First-principles data

[DFT (PBEsol)] Ti₃V₃MoCo [No. 148]: D(E) averaged from about 0.4 eV below to about 0.4 eV above EF = 1.208 states/eV per atom, polycrystalline shear modulus in the Voigt-Reuss-Hill approximation = 23.69 GPa, VRH-averaged elastic modulus E = 67.98 GPa, elastic tensor component C11 = 207.3 GPa, elastic tensor component C12 = 162.8 GPa, elastic tensor component C13 = 166.2 GPa
[SOGGA] Pt₂GaSn [No. 43]: D(E) averaged from about 0.4 eV below to about 0.4 eV above EF = 0.330 states/eV per atom
[r2SCAN+D3(BJ)] TaSn₃S₇Te [No. 156]: D(E) averaged from about 0.4 eV below to about 0.4 eV above EF = 0.316 states/eV per atom
[WC] C14 TiCr₂: D(E) averaged from about 0.4 eV below to about 0.4 eV above EF = 0.765 states/eV per atom
[PBEsol+SOC] CrAg₃ [No. 139]: D(E) averaged from about 0.4 eV below to about 0.4 eV above EF = 0.330 states/eV per atom, max. atomic spin moment ms = 3.788 Bohr magnetons, largest single-atom μ_orb (magnitude) = 0.030 Bohr magnetons
[r2SCAN meta-GGA] NbIrSi [Pnma]: D(E) averaged from about 0.4 eV below to about 0.4 eV above EF = 0.333 states/eV per atom, polycrystalline shear modulus in the Voigt-Reuss-Hill approximation = 134.1 GPa, VRH-averaged elastic modulus E = 343.7 GPa, Poisson's ratio (Voigt–Reuss–Hill average) = 0.282, longitudinal acoustic velocity (polycrystalline average) = 6.136 km/s, polycrystalline shear wave velocity = 3.383 km/s
[r2SCAN meta-GGA] TaNbW6 [Cmmm]: D(E) averaged from about 0.4 eV below to about 0.4 eV above EF = 0.386 states/eV per atom, total-energy difference E − E(ordered P4/mmm) = 0.028 meV atom⁻¹
[rev-vdW-DF2] Ga₂Al₃B₃P₈ [No. 187]: D(E) averaged from about 0.4 eV below to about 0.4 eV above EF = 0.343 states/eV per atom